Formula; Space group; Case; Method; Result
LuHf2ZrN5; Cm, no. 8; (001) slab; r2SCAN; surface energy γ 1.5 J/m^2
KZr3Te2; P4/mmm; -; r2SCAN; ΔH_f -0.9 eV atom⁻¹